Simulation summary

* potassium cuprate(III) [Cmcm], temperature: 300, mass of: K, mass: 12.0: Boltzmann equation in r²SCAN+U, with K's mass set to 12 mean lattice thermal conductivity at 300 K by the Boltzmann equation in r2SCAN+U, with one element's mass changed 8.02 W/(m K), lattice thermal conductivity in its best direction at 300 K by the Boltzmann equation in r2SCAN+U, with one element's mass changed 17.29 W/(m K), lattice thermal conductivity in its worst direction at 300 K by the Boltzmann equation in r2SCAN+U, with one element's mass changed 2.65 W/(m K), ratio of the best direction's lattice thermal conductivity to the worst's at 300 K by the Boltzmann equation in r2SCAN+U, with one element's mass changed 6.52, mean lattice thermal conductivity with one isotope of each element at 300 K by the Boltzmann equation in r2SCAN+U, with one element's mass changed 8.07 W/(m K), mean width of the phonons, as a share of their frequency, at 300 K by the Boltzmann equation in r2SCAN+U, with one element's mass changed 2.77 %
* AlCr(BO3)2 [R-3], temperature: 300, mass of: Al, mass: 52.0: Boltzmann equation in r²SCAN+U, with Al's mass set to 52 (remark: without scattering by spins) mean lattice thermal conductivity at 300 K by the Boltzmann equation in r2SCAN+U, with one element's mass changed 34.57 W/(m K), lattice thermal conductivity in its best direction at 300 K by the Boltzmann equation in r2SCAN+U, with one element's mass changed 36.13 W/(m K), lattice thermal conductivity in its worst direction at 300 K by the Boltzmann equation in r2SCAN+U, with one element's mass changed 31.44 W/(m K), ratio of the best direction's lattice thermal conductivity to the worst's at 300 K by the Boltzmann equation in r2SCAN+U, with one element's mass changed 1.15, mean lattice thermal conductivity with one isotope of each element at 300 K by the Boltzmann equation in r2SCAN+U, with one element's mass changed 35.03 W/(m K), lattice thermal conductivity along a at 300 K by the Boltzmann equation in r2SCAN+U, with one element's mass changed 36.13 W/(m K)
* V2CdO4 [I41/a], temperature: 300, mass of: Cd, mass: 24.3: Boltzmann equation in r²SCAN+U, with Cd's mass set to 24.3 (remark: without scattering by spins) mean lattice thermal conductivity at 300 K by the Boltzmann equation in r2SCAN+U, with one element's mass changed 14.88 W/(m K), lattice thermal conductivity in its best direction at 300 K by the Boltzmann equation in r2SCAN+U, with one element's mass changed 15.47 W/(m K), lattice thermal conductivity in its worst direction at 300 K by the Boltzmann equation in r2SCAN+U, with one element's mass changed 13.69 W/(m K), ratio of the best direction's lattice thermal conductivity to the worst's at 300 K by the Boltzmann equation in r2SCAN+U, with one element's mass changed 1.13, mean lattice thermal conductivity with one isotope of each element at 300 K by the Boltzmann equation in r2SCAN+U, with one element's mass changed 14.91 W/(m K), lattice thermal conductivity along a at 300 K by the Boltzmann equation in r2SCAN+U, with one element's mass changed 15.47 W/(m K)
* molybdenum(III) oxide [R-3c], temperature: 300, mass of: O, mass: 48.0: Boltzmann equation in r²SCAN+U, with O's mass set to 48 (remark: without scattering by spins) mean lattice thermal conductivity at 300 K by the Boltzmann equation in r2SCAN+U, with one element's mass changed 23.32 W/(m K), lattice thermal conductivity in its best direction at 300 K by the Boltzmann equation in r2SCAN+U, with one element's mass changed 32.59 W/(m K), lattice thermal conductivity in its worst direction at 300 K by the Boltzmann equation in r2SCAN+U, with one element's mass changed 18.69 W/(m K), ratio of the best direction's lattice thermal conductivity to the worst's at 300 K by the Boltzmann equation in r2SCAN+U, with one element's mass changed 1.74, mean lattice thermal conductivity with one isotope of each element at 300 K by the Boltzmann equation in r2SCAN+U, with one element's mass changed 24.12 W/(m K), lattice thermal conductivity along a at 300 K by the Boltzmann equation in r2SCAN+U, with one element's mass changed 18.69 W/(m K)
* AuCoO2 [R-3m], temperature: 300, mass of: Au, mass: 107.9: Boltzmann equation in r²SCAN+U, with Au's mass set to 107.9 mean lattice thermal conductivity at 300 K by the Boltzmann equation in r2SCAN+U, with one element's mass changed 78.89 W/(m K), lattice thermal conductivity in its best direction at 300 K by the Boltzmann equation in r2SCAN+U, with one element's mass changed 88.75 W/(m K), lattice thermal conductivity in its worst direction at 300 K by the Boltzmann equation in r2SCAN+U, with one element's mass changed 59.17 W/(m K), ratio of the best direction's lattice thermal conductivity to the worst's at 300 K by the Boltzmann equation in r2SCAN+U, with one element's mass changed 1.50, mean lattice thermal conductivity with one isotope of each element at 300 K by the Boltzmann equation in r2SCAN+U, with one element's mass changed 78.99 W/(m K), mean width of the phonons, as a share of their frequency, at 300 K by the Boltzmann equation in r2SCAN+U, with one element's mass changed 0.36 %
* MnLu2BaO5 [Pnma], temperature: 300, mass of: Ba, mass: 300.0: Boltzmann equation in r²SCAN+U, with Ba's mass set to 300 (remark: without scattering by spins) mean lattice thermal conductivity at 300 K by the Boltzmann equation in r2SCAN+U, with one element's mass changed 2.82 W/(m K), lattice thermal conductivity in its best direction at 300 K by the Boltzmann equation in r2SCAN+U, with one element's mass changed 3.19 W/(m K), lattice thermal conductivity in its worst direction at 300 K by the Boltzmann equation in r2SCAN+U, with one element's mass changed 2.62 W/(m K), ratio of the best direction's lattice thermal conductivity to the worst's at 300 K by the Boltzmann equation in r2SCAN+U, with one element's mass changed 1.22, mean lattice thermal conductivity with one isotope of each element at 300 K by the Boltzmann equation in r2SCAN+U, with one element's mass changed 2.83 W/(m K), lattice thermal conductivity along a at 300 K by the Boltzmann equation in r2SCAN+U, with one element's mass changed 2.64 W/(m K)
* TiPtO4 [Cmmm], temperature: 300, mass of: Pt, mass: 47.9: Boltzmann equation in r²SCAN+U, with Pt's mass set to 47.9 mean lattice thermal conductivity at 300 K by the Boltzmann equation in r2SCAN+U, with one element's mass changed 27.18 W/(m K), lattice thermal conductivity in its best direction at 300 K by the Boltzmann equation in r2SCAN+U, with one element's mass changed 43.50 W/(m K), lattice thermal conductivity in its worst direction at 300 K by the Boltzmann equation in r2SCAN+U, with one element's mass changed 18.41 W/(m K), ratio of the best direction's lattice thermal conductivity to the worst's at 300 K by the Boltzmann equation in r2SCAN+U, with one element's mass changed 2.36, mean lattice thermal conductivity with one isotope of each element at 300 K by the Boltzmann equation in r2SCAN+U, with one element's mass changed 27.48 W/(m K), mean width of the phonons, as a share of their frequency, at 300 K by the Boltzmann equation in r2SCAN+U, with one element's mass changed 1.61 %
* InMoB2O6 [R-3], temperature: 300, mass of: In, mass: 96.0: Boltzmann equation in r²SCAN+U, with In's mass set to 96 (remark: without scattering by spins) mean lattice thermal conductivity at 300 K by the Boltzmann equation in r2SCAN+U, with one element's mass changed 22.73 W/(m K), lattice thermal conductivity in its best direction at 300 K by the Boltzmann equation in r2SCAN+U, with one element's mass changed 23.80 W/(m K), lattice thermal conductivity in its worst direction at 300 K by the Boltzmann equation in r2SCAN+U, with one element's mass changed 20.60 W/(m K), ratio of the best direction's lattice thermal conductivity to the worst's at 300 K by the Boltzmann equation in r2SCAN+U, with one element's mass changed 1.16, mean lattice thermal conductivity with one isotope of each element at 300 K by the Boltzmann equation in r2SCAN+U, with one element's mass changed 23.42 W/(m K), lattice thermal conductivity along a at 300 K by the Boltzmann equation in r2SCAN+U, with one element's mass changed 23.80 W/(m K)
* Cs3NiO4 [P-1], temperature: 300, mass of: Ni, mass: 235.0: Boltzmann equation in r²SCAN+U, with Ni's mass set to 235 (remark: without scattering by spins) mean lattice thermal conductivity at 300 K by the Boltzmann equation in r2SCAN+U, with one element's mass changed 1.15 W/(m K), lattice thermal conductivity in its best direction at 300 K by the Boltzmann equation in r2SCAN+U, with one element's mass changed 2.20 W/(m K), lattice thermal conductivity in its worst direction at 300 K by the Boltzmann equation in r2SCAN+U, with one element's mass changed 0.62 W/(m K), ratio of the best direction's lattice thermal conductivity to the worst's at 300 K by the Boltzmann equation in r2SCAN+U, with one element's mass changed 3.56, mean lattice thermal conductivity with one isotope of each element at 300 K by the Boltzmann equation in r2SCAN+U, with one element's mass changed 1.24 W/(m K), lattice thermal conductivity along a at 300 K by the Boltzmann equation in r2SCAN+U, with one element's mass changed 2.20 W/(m K)
* V6Mg4Ca5O24 [I4122], temperature: 300, mass of: Mg, mass: 65.4: Boltzmann equation in r²SCAN+U, with Mg's mass set to 65.4 mean lattice thermal conductivity at 300 K by the Boltzmann equation in r2SCAN+U, with one element's mass changed 2.87 W/(m K), lattice thermal conductivity in its best direction at 300 K by the Boltzmann equation in r2SCAN+U, with one element's mass changed 3.03 W/(m K), lattice thermal conductivity in its worst direction at 300 K by the Boltzmann equation in r2SCAN+U, with one element's mass changed 2.55 W/(m K), ratio of the best direction's lattice thermal conductivity to the worst's at 300 K by the Boltzmann equation in r2SCAN+U, with one element's mass changed 1.19, mean lattice thermal conductivity with one isotope of each element at 300 K by the Boltzmann equation in r2SCAN+U, with one element's mass changed 2.88 W/(m K), mean width of the phonons, as a share of their frequency, at 300 K by the Boltzmann equation in r2SCAN+U, with one element's mass changed 2.01 %
* NiMgO2 [R-3m], temperature: 300, mass of: Mg, mass: 58.7: Boltzmann equation in r²SCAN+U, with Mg's mass set to 58.7 (remark: without scattering by spins) mean lattice thermal conductivity at 300 K by the Boltzmann equation in r2SCAN+U, with one element's mass changed 25.66 W/(m K), lattice thermal conductivity in its best direction at 300 K by the Boltzmann equation in r2SCAN+U, with one element's mass changed 26.52 W/(m K), lattice thermal conductivity in its worst direction at 300 K by the Boltzmann equation in r2SCAN+U, with one element's mass changed 25.23 W/(m K), ratio of the best direction's lattice thermal conductivity to the worst's at 300 K by the Boltzmann equation in r2SCAN+U, with one element's mass changed 1.05, mean lattice thermal conductivity with one isotope of each element at 300 K by the Boltzmann equation in r2SCAN+U, with one element's mass changed 26.76 W/(m K), lattice thermal conductivity along a at 300 K by the Boltzmann equation in r2SCAN+U, with one element's mass changed 25.23 W/(m K)
* delafossite copper gallium oxide, temperature: 300, mass of: Ga, mass: 27.0: Boltzmann equation in r²SCAN+U, with Ga's mass set to 27 mean lattice thermal conductivity at 300 K by the Boltzmann equation in r2SCAN+U, with one element's mass changed 36.12 W/(m K), lattice thermal conductivity in its best direction at 300 K by the Boltzmann equation in r2SCAN+U, with one element's mass changed 45.41 W/(m K), lattice thermal conductivity in its worst direction at 300 K by the Boltzmann equation in r2SCAN+U, with one element's mass changed 31.47 W/(m K), ratio of the best direction's lattice thermal conductivity to the worst's at 300 K by the Boltzmann equation in r2SCAN+U, with one element's mass changed 1.44, mean lattice thermal conductivity with one isotope of each element at 300 K by the Boltzmann equation in r2SCAN+U, with one element's mass changed 36.73 W/(m K), mean width of the phonons, as a share of their frequency, at 300 K by the Boltzmann equation in r2SCAN+U, with one element's mass changed 1.85 %
* NiSnO3 [R3c], temperature: 300, mass of: Sn, mass: 195.1: Boltzmann equation in r²SCAN+U, with Sn's mass set to 195.1 (remark: without scattering by spins) mean lattice thermal conductivity at 300 K by the Boltzmann equation in r2SCAN+U, with one element's mass changed 19.61 W/(m K), lattice thermal conductivity in its best direction at 300 K by the Boltzmann equation in r2SCAN+U, with one element's mass changed 22.14 W/(m K), lattice thermal conductivity in its worst direction at 300 K by the Boltzmann equation in r2SCAN+U, with one element's mass changed 18.35 W/(m K), ratio of the best direction's lattice thermal conductivity to the worst's at 300 K by the Boltzmann equation in r2SCAN+U, with one element's mass changed 1.21, mean lattice thermal conductivity with one isotope of each element at 300 K by the Boltzmann equation in r2SCAN+U, with one element's mass changed 20.26 W/(m K), lattice thermal conductivity along a at 300 K by the Boltzmann equation in r2SCAN+U, with one element's mass changed 18.35 W/(m K)
* V4SrO9 [P4/n], temperature: 300, mass of: Sr, mass: 24.3: Boltzmann equation in r²SCAN+U, with Sr's mass set to 24.3 (remark: without scattering by spins) mean lattice thermal conductivity at 300 K by the Boltzmann equation in r2SCAN+U, with one element's mass changed 8.53 W/(m K), lattice thermal conductivity in its best direction at 300 K by the Boltzmann equation in r2SCAN+U, with one element's mass changed 10.81 W/(m K), lattice thermal conductivity in its worst direction at 300 K by the Boltzmann equation in r2SCAN+U, with one element's mass changed 3.96 W/(m K), ratio of the best direction's lattice thermal conductivity to the worst's at 300 K by the Boltzmann equation in r2SCAN+U, with one element's mass changed 2.73, mean lattice thermal conductivity with one isotope of each element at 300 K by the Boltzmann equation in r2SCAN+U, with one element's mass changed 8.56 W/(m K), lattice thermal conductivity along a at 300 K by the Boltzmann equation in r2SCAN+U, with one element's mass changed 10.81 W/(m K)
* V3Ti2CsO12 [R-3c], temperature: 300, mass of: Ti, mass: 178.5: Boltzmann equation in r²SCAN+U, with Ti's mass set to 178.5 mean lattice thermal conductivity at 300 K by the Boltzmann equation in r2SCAN+U, with one element's mass changed 1.40 W/(m K), lattice thermal conductivity in its best direction at 300 K by the Boltzmann equation in r2SCAN+U, with one element's mass changed 1.48 W/(m K), lattice thermal conductivity in its worst direction at 300 K by the Boltzmann equation in r2SCAN+U, with one element's mass changed 1.36 W/(m K), ratio of the best direction's lattice thermal conductivity to the worst's at 300 K by the Boltzmann equation in r2SCAN+U, with one element's mass changed 1.09, mean lattice thermal conductivity with one isotope of each element at 300 K by the Boltzmann equation in r2SCAN+U, with one element's mass changed 1.40 W/(m K), mean width of the phonons, as a share of their frequency, at 300 K by the Boltzmann equation in r2SCAN+U, with one element's mass changed 5.49 %
* bunsenite (nickel oxide), temperature: 300, mass of: O, mass: 4.0: Boltzmann equation in r²SCAN+U, with O's mass set to 4 (remark: without scattering by spins) mean lattice thermal conductivity at 300 K by the Boltzmann equation in r2SCAN+U, with one element's mass changed 88.31 W/(m K), lattice thermal conductivity in its best direction at 300 K by the Boltzmann equation in r2SCAN+U, with one element's mass changed 88.31 W/(m K), lattice thermal conductivity in its worst direction at 300 K by the Boltzmann equation in r2SCAN+U, with one element's mass changed 88.31 W/(m K), ratio of the best direction's lattice thermal conductivity to the worst's at 300 K by the Boltzmann equation in r2SCAN+U, with one element's mass changed 1.00, mean lattice thermal conductivity with one isotope of each element at 300 K by the Boltzmann equation in r2SCAN+U, with one element's mass changed 120.94 W/(m K), lattice thermal conductivity along a at 300 K by the Boltzmann equation in r2SCAN+U, with one element's mass changed 88.31 W/(m K)